Simulation summary

- SnBi, slab cut parallel to the (001) plane, about 10 Å thick, with gallium in place of the outermost tin: LDA work function φ 4.51 eV
- TaNbTe<sub>8</sub>(100) slab [#89], thickness t = 6.5 Å: RPBE work function φ 4.57 eV